formula, case, functional, remark, ⁶⁷Zn C_Q [MHz]
a-InGaZnO4 obtained at a quenching rate of 270 K ps⁻¹, "Zn atom (bonded to 4 O at 1.89 to 2.08 Å), non-defective cell, melt-quench realization 6", HSE06 on r²SCAN geometries, "such values missed their lab check; a learned potential made the glass; the sign means little, as η is near 1", -35.6